First-principles data

[LAK + Landauer transport] W at the Σ3 (111)[1-10] symmetric tilt grain boundary (coherent twin) in fcc Cu, substituting for Cu, 6.02 solute atoms per nm² (remark: the same calculation in r2SCAN missed its lab check on pure metals' clean boundaries; the solute hardly binds there; the solute's site lies off the boundary plane; may not be converged): change in specific resistance relative to the clean grain boundary = 1.31 fΩ m², RA product = 1.34 fΩ m², mean electron reflection probability = 59.9 %, areal Landauer conductance = 0.4480 ×10¹⁵ S/m²
[PBEsol + Landauer transport] O atom occupying a grain-boundary interstice in hcp Ru, asymmetric 86° boundary, (8 9̄ 1 5)/(4 3̄ 1̄ 1̄5), 143 sites prescreened with a machine-learned potential, this one at rank 27 from the most stable, 0.97 solute atoms per square nanometre (remark: the same calculation in r2SCAN missed its lab check on pure metals' clean boundaries): change in specific resistance relative to the clean grain boundary = 0.005 fΩ m², RA product = 0.820 fΩ m², average probability that an electron coming from the (8 9̄ 1 5) grain is reflected = 54.3 %, average probability that an electron coming from the (4 3̄ 1̄ 1̄5) grain is reflected = 60.2 %, areal Landauer conductance = 0.6979 ×10¹⁵ S/m²
[r²SCAN + Landauer transport] S-doped Σ5 (310)[001] symmetric tilt grain boundary in bcc Mo, interstitial segregant, 6.37 atoms/nm² of boundary (remark: this method missed its lab check on pure metals' clean boundaries; the solute changed the boundary's structure; may not be converged): change in specific resistance relative to the clean grain boundary = 0.754 fΩ m², RA product = 1.42 fΩ m², mean electron reflection probability = 63.6 %, areal Landauer conductance = 0.4472 ×10¹⁵ S/m²